Computed values

crystal; symmetry; system; method; remark; result
Sc4IrCo3; P4/mmm; -; AM05; doubtful: the average over energy may be far from the value at the Fermi level itself, and can even change the other way; electronic DOS in a window of about ±0.2 eV centered on the Fermi energy 0.428 states/eV per atom
Au2Al; Immm; constrained to the Cd2Al lattice; DFT-LDA; -; "electronic DOS in a window of about ±0.2 eV centered on the Fermi energy 0.389 states/eV per atom; Fermi-surface average of vF 9.641 10⁵ m/s"
Hf6NiPt; Pm-3; constrained to the Nb6NiPt lattice; r2SCAN meta-GGA; -; electronic DOS in a window of about ±0.2 eV centered on the Fermi energy 0.913 states/eV per atom
Co2Pt2Cu3; C2/m; biaxial ε∥ = -0.75%, (001) plane; HSE03; -; "electronic DOS in a window of about ±0.2 eV centered on the Fermi energy 0.345 states/eV per atom; spin polarization near EF -29.77 %; largest local spin magnetic moment μ_spin 2.310 Bohr magnetons"
Pt3In; I4/mmm; -; rev-vdW-DF2; -; "electronic DOS in a window of about ±0.2 eV centered on the Fermi energy 0.939 states/eV per atom; Fermi-surface average of vF 3.222 10⁵ m/s; polycrystalline shear modulus in the Voigt-Reuss-Hill approximation 51.55 GPa; polycrystalline Young's modulus (Hill) 142.6 GPa; stiffness matrix element C11 253.0 GPa; stiffness matrix element C12 166.2 GPa"
Ni2CoCuSn4; P-3m1; -; DFT-LDA; -; electronic DOS in a window of about ±0.2 eV centered on the Fermi energy 0.615 states/eV per atom
Pt2NiAg3; C2/m; -; vdW-DF3-opt1; -; electronic DOS in a window of about ±0.2 eV centered on the Fermi energy 0.625 states/eV per atom
Ca2Ni2GaSn3; Cm; at 0.5 gigapascals; GGA-PBEsol; -; electronic DOS in a window of about ±0.2 eV centered on the Fermi energy 0.360 states/eV per atom
Ag3Cd; Pm-3m; constrained to the Ag3In lattice; GGA-PBEsol; -; "electronic DOS in a window of about ±0.2 eV centered on the Fermi energy 0.270 states/eV per atom; polycrystalline shear modulus in the Voigt-Reuss-Hill approximation 28.66 GPa; polycrystalline Young's modulus (Hill) 78.12 GPa; stiffness matrix element C11 114.8 GPa; stiffness matrix element C12 84.92 GPa; stiffness matrix element C44 44.28 GPa"
MnFe2CoNi2; Pmmm; constrained to the MnFe2PtNi2 lattice; r2SCAN meta-GGA; -; "electronic DOS in a window of about ±0.2 eV centered on the Fermi energy 0.888 states/eV per atom; spin polarization near EF -65.77 %; largest local spin magnetic moment μ_spin 3.679 Bohr magnetons"
niobium(IV) fluoride (NbF4); I4/mmm; -; HISS; -; electronic DOS in a window of about ±0.2 eV centered on the Fermi energy 0.268 states/eV per atom
CoNiPd4; Amm2; on the lattice of IrNiPd4; GGA-PBEsol; -; "electronic DOS in a window of about ±0.2 eV centered on the Fermi energy 1.527 states/eV per atom; spin polarization near EF -77.65 %; largest local spin magnetic moment μ_spin 2.098 Bohr magnetons"
In5Sn2; C2/m; +0.5% uniaxial strain along [100]; SG4; doubtful; electronic DOS in a window of about ±0.2 eV centered on the Fermi energy 0.460 states/eV per atom
Nb5Ir4Pd; P4/mmm; +2% uniaxial deformation along [001]; GGA-PBEsol; -; "electronic DOS in a window of about ±0.2 eV centered on the Fermi energy 0.848 states/eV per atom; energy difference ΔE with respect to the unstrained lattice 5.800 meV/atom; uniaxial stress (tension positive) 6.125 GPa"
Ni2GeSi; P21/m; +2% biaxial strain in the (001) plane; r2SCAN meta-GGA; -; "electronic DOS in a window of about ±0.2 eV centered on the Fermi energy 0.254 states/eV per atom; energy difference ΔE with respect to the unstrained lattice 8.660 meV/atom; average of the two in-plane principal stresses (tension taken as positive) 5.392 GPa"
CrFe2Ru; I4/mmm; -; BEEF-vdW; doubtful; "electronic DOS in a window of about ±0.2 eV centered on the Fermi energy 1.067 states/eV per atom; Fermi-surface average of vF 3.406 10⁵ m/s; spin polarization near EF -38.97 %; largest local spin magnetic moment μ_spin 1.303 Bohr magnetons"